Computed values

Ir2ZnB (Cmcm) was studied in r2SCAN, where its mean Bader effective charge Q<sub>B</sub> of Ir equals -0.43 e, its mean Bader effective charge Q<sub>B</sub> of Zn equals 0.58 e and its mean Bader effective charge Q<sub>B</sub> of B equals 0.29 e.